With HSE06 with spin-orbit coupling where it matters, averaged at 300 K, over all directions, we obtain for ordered W0.5Mo0.5Se2 in P-6m2 (carriers: holes) an avg. mh* at the HSE06 level of 0.72 m_0.
Calculations on GeTe in P213 (carriers: holes) with HSE06 with spin-orbit coupling where it matters, averaged at 300 K, over all directions yield an avg. mh* at the HSE06 level of 0.17 m_0. When GeTe (R3m) is measured, the hole mass is 0.3 m_e (2e+20 carriers per cm³, density-of-states).
With HSE06 with spin-orbit coupling where it matters, averaged at 300 K, we obtain for Ca2Cu3O4Cl2 in I4/mmm (carriers: holes) (remark: without spin-orbit coupling) an avg. mh* at the HSE06 level of 1.08 m_0.
With HSE06 with spin-orbit coupling where it matters, averaged at 300 K, over all directions, we obtain for BeSi4C4 in R3m an avg. mh* at the HSE06 level of 0.63 m_0.